Simulation summary

Crystal	Symmetry	Case	lab value	Functional	Remark	Surface energy γ [J/m²]
NiAs-type CrSb(10-10) surface	-	6.8 Å thick film	-	GGA-PBEsol	-	1.19
FeNiB2	I-4m2	(100) surface, 4.4 Å film	-	SevenNet-0 (machine-learned potential)	-	2.27
Au1 Bi1 Te4(100) surface	P2/m, No. 10	5.9 Å thick film	-	PET-MAD-S 1.6 (machine-learned potential)	-	0.35
Ag1 Cu1 Zr4(100) surface	C2/m, No. 12	17.1 Å thick film	-	SevenNet-0 (machine-learned potential)	-	1.78
ordered Sc0.5Al0.5N(11-20) surface	R3m, No. 160	9.8 Å thick film	-	r²SCAN	-	1.52
zinc-blende MgSe	F-43m	(110) surface, 6.3 Å film	-	GGA-PBEsol	-	0.53
Pt2GeCO2	Pc	(010) surface, 5.4 Å film	-	GGA-PBEsol	-	0.50
gamma-Ni(001) surface	-	8.7 Å thick film	Ni (Fm-3m): mean surface energy 1.81 J/m² (solid-vapor, at the melting point)	GGA-PBEsol	-	2.68
zincblende InP(110) surface	F-43m, No. 216	4.2 Å thick film	surface energy 0.86 J/m² (single crystal, (110) face, indentation bend fracture)	MACE-MPA-0 (machine-learned potential)	-	0.49
orthorhombic PtSi(001) surface	-	11.9 Å thick film	-	RPBE	doubtful: it includes the strain energy of another functional's geometry	1.40
Cd1 Cl2(001) surface	Pnnm, No. 58	9.7 Å thick film	-	GGA-PBEsol	-	0.35
face-centered cubic Ti(110) surface	-	11.5 Å thick film	Ti (phase not stated): mean surface energy 1.69 J/m² (at the melting point)	MEAM (force field)	-	2.27
vacancy-ordered double perovskite Cs2SnBr6(111) surface	Fm-3m, No. 225	18.7 Å thick film	-	PET-OMat-S (machine-learned potential)	-	0.04
Nb3 S4(0001) surface	P6_3/m, No. 176	6.7 Å thick film	-	GGA-PBEsol	-	1.20
Al1 Cl1 Cu1 N1(11-20) surface	P3m1, No. 156	4.9 Å thick film	-	GGA-PBE	-	0.91
EuGe2-type CaSi2(11-20) surface	-	9.7 Å thick film	-	GGA-PBE	-	0.78
InSc2N3	P-3m1	(10-10) surface, 8.4 Å film	-	DFT-LDA	doubtful: it includes the strain energy of another functional's geometry	2.98
Au1 Cu2 Sn3(110) surface	C2/m, No. 12	4.1 Å thick film	-	PET-OMAD-S (machine-learned potential)	-	0.80
bcc Fe(001) surface	Im-3m, No. 229	7.0 Å thick film	Fe (δ, Im-3m): mean surface energy 2.08 J/m² (polycrystal)	EAM (force field)	-	1.79
MnP-type PdSi(100) surface	-	13.9 Å thick film	-	GGA-PBE	doubtful: it includes the strain energy of another functional's geometry	1.49
B6 La1(110) surface	Pm-3m, No. 221	8.8 Å thick film	-	GGA-PBEsol	-	3.05
Pt1 Rh1(10-10) surface	R-3m, No. 166	4.7 Å thick film	-	GGA-PBEsol	-	2.35
Al2 Co1 Ni1(001) surface	P2_1, No. 4	9.1 Å thick film	-	EAM (force field)	-	2.63
Mo2 Nb1(100) surface	Fmmm, No. 69	4.8 Å thick film	-	r²SCAN	doubtful: it includes the strain energy of another functional's geometry	3.26
KO3Br	R3m	(11-20) surface, 5.9 Å film	-	r²SCAN	-	0.19
O3-NaScO2	R-3m	(11-20) surface, 7.9 Å film	-	RPBE	doubtful: it includes the strain energy of another functional's geometry	1.40
Cd1 O3 Sn2(100) surface	C2/m, No. 12	4.6 Å thick film	-	r²SCAN	-	0.77
orthorhombic NiGe	Pnma	(001) surface, 11.5 Å film	-	GGA-PBE	doubtful: it includes the strain energy of another functional's geometry	1.40
tetragonal GeO2(100) surface	-	11.1 Å thick film	-	PET-MAD-S 1.6 (machine-learned potential)	-	1.16
niningerite (MgS)	-	(110) slab, 9.2 Å thick film	-	GGA-PBEsol	-	1.06
D019 MoCo3(0001) surface	-	4.1 Å thick film	-	MACE-MPA-0 (machine-learned potential)	-	2.41
Co2 Fe3 Ni1(110) surface	P4/mmm, No. 123	4.0 Å thick film	-	MACE-MPA-0 (machine-learned potential)	-	2.05